Computed values

With optB88-vdW//rev-vdW-DF2, we obtain for Mo(CH2CHCHCH2)3 adsorbed on Mo(110) precovered with 1.7 CH2CHCHCH2 per nm² (1.75 nm² cell) (remark: the same calculation in rev-vdW-DF2 missed its lab check on clean surfaces) an E$_{ad}$ (negative = bound) of -3.58 eV.
Calculations on AlH3(N(CH3)3) adsorbed on Al-terminated RuAl(100) precovered with 13.0 F per nm² (surface cell area 1.07 nm²) with r²SCAN+rVV10//rev-vdW-DF2 (remark: the same calculation in rev-vdW-DF2 missed its lab check on clean surfaces; the layer rearranges into a higher form than its reference, and a lower one may exist; an adsorbed state may be short-lived) yield an E$_{ad}$ (negative = bound) of -2.63 eV and a ΔE$_{ads}$ relative to the clean surface (positive = weaker adsorption) of -0.30 eV.
With optB88-vdW//rev-vdW-DF2, we obtain for NH3 adsorbed on Ru(0001) precovered with 11.8 F per nm² (1.02 nm² cell) (remark: the same calculation in rev-vdW-DF2 missed its lab check on clean surfaces) an E$_{ad}$ (negative = bound) of -2.17 eV and a ΔE$_{ads}$ relative to the clean surface (positive = weaker adsorption) of -1.00 eV.
Calculations on RuO4 adsorbed on Si(100)-(2×1), with one F on each dimer atom (coverage 0.85 per nm², intact) with r²SCAN+rVV10 (remark: not checked against measurements; at best metastable, as a reacted form is lower in r2SCAN+rVV10) yield an energy of adsorption, negative when adsorption is favorable of -0.56 eV.
Calculations on N$_2$O on the GaN(0001) surface with 3/4 ML OH and 1/4 ML H$_2$O on the top Ga atoms (non-dissociative adsorption, θ = 0.95 nm⁻²) with ωB97M-V//r²SCAN+rVV10 (remark: not checked against measurements; the slab has an unscreened polarization field; the surface is metastable, as it has a lower form) yield an energy of adsorption, negative when adsorption is favorable of -0.25 eV.
With optB88-vdW//rev-vdW-DF2, we obtain for atomic chlorine adsorbed on the Si-terminated (111) surface of CoSi$_2$ with 10.8 preadsorbed hydrogen atoms per nm² (surface cell area 1.12 nm²) (remark: the same calculation in rev-vdW-DF2 missed its lab check on clean surfaces) an E$_{ad}$ (negative = bound) of -3.58 eV and a ΔE$_{ads}$ relative to the clean surface (positive = weaker adsorption) of -0.42 eV.
Calculations on O3 adsorbed on Ir(111) precovered with 1.9 (EtCp) per nm² (1.61 nm² cell) with rev-vdW-DF2 (remark: this method missed its lab check on clean surfaces; includes a transfer of charge that depends on the cell, and is probably overstated; an adsorbed state may be short-lived; only a state on top of the layer, and a chemisorbed one may have been missed; it may split as it lands) yield an E$_{ad}$ (negative = bound) of -0.82 eV.
With RPBE//rev-vdW-DF2, we obtain for Rh(EtCp)(chd) adsorbed on Rh(111) precovered with 1.3 (EtCp) per nm² (1.57 nm² cell, chd: 1,3-cyclohexadiene) (remark: the same calculation in rev-vdW-DF2 missed its lab check on clean surfaces) an E$_{ad}$ (negative = bound) of 0.97 eV and a ΔE$_{ads}$ relative to the clean surface (positive = weaker adsorption) of 0.43 eV.
With RPBE//rev-vdW-DF2, we obtain for SiH3CH3 adsorbed on Si-terminated C54-TiSi2(111) precovered with 1.7 C6H6 per nm² (1.82 nm² cell) (remark: the same calculation in rev-vdW-DF2 missed its lab check on clean surfaces; an adsorbed state may be short-lived) an E$_{ad}$ (negative = bound) of 0.27 eV.
Calculations on AlH$_3$(N(CH$_3$)$_3$) adsorbed on Al/Co-terminated CoAl(110) precovered with 3.3 CH$_2$CHCH$_2$ per nm² (surface cell area 0.91 nm²) with rev-vdW-DF2 (remark: this method missed its lab check on clean surfaces) yield an E$_{ad}$ (negative = bound) of -2.75 eV.
With optB88-vdW//rev-vdW-DF2, we obtain for cyclo[C(CHCH3)CHCHCHCH] adsorbed on Ni-terminated δ-Ni2Si(100) (axes b < a < c) precovered with 15.3 Si per nm² (surface cell area 1.05 nm²) (remark: the same calculation in rev-vdW-DF2 missed its lab check on clean surfaces) an E$_{ad}$ (negative = bound) of -2.01 eV and a ΔE$_{ads}$ relative to the clean surface (positive = weaker adsorption) of 0.56 eV.
Calculations on MoF$_5$* on Mo$_3$Si(110) (Si-terminated) with 14.8 H per nm² pre-adsorbed (surface cell area 1.35 nm²) with optB88-vdW//rev-vdW-DF2 (remark: the same calculation in rev-vdW-DF2 missed its lab check on clean surfaces; the layer rearranges into a higher form than its reference, and a lower one may exist; it may split as it lands) yield an E$_{ad}$ (negative = bound) of -2.60 eV.
With HSE06-D3//r²SCAN+rVV10, we obtain for MeOH adsorbed on bare β-Si3N4(10-10) (non-dissociative adsorption, θ = 0.76 nm⁻²) (remark: not checked against measurements) an energy of adsorption, negative when adsorption is favorable of -1.89 eV.
With r²SCAN+rVV10//rev-vdW-DF2, we obtain for SiHCl$_3$ adsorbed on the Ni/Si-terminated (111) surface of NiSi precovered with 1.3 iPr-amd per nm² (1.54 nm² cell, iPr-amd: N,N'-diisopropylacetamidinate) (remark: the same calculation in rev-vdW-DF2 missed its lab check on clean surfaces) an E$_{ad}$ (negative = bound) of -0.51 eV.
With rev-vdW-DF2//r²SCAN+rVV10, we obtain for AlEt3 adsorbed on aminated monoclinic HfO2(001), with 3.8 bridging NH2 and 3.8 bridging OH per nm² (coverage 0.95 per nm², intact) (remark: not checked against measurements; counts from the monomer, though the vapour can be largely dimers; the surface is metastable, as it has a lower form) an energy of adsorption, negative when adsorption is favorable of -1.44 eV.
Calculations on SiH$_3$(NiPr$_2$) adsorbed on low-cristobalite SiO$_2$(101) with a surface F density of 4.9 nm⁻² (non-dissociative adsorption, θ = 0.61 nm⁻²) with HSE06-D3//r²SCAN+rVV10 (remark: not checked against measurements) yield an energy of adsorption, negative when adsorption is favorable of -0.53 eV.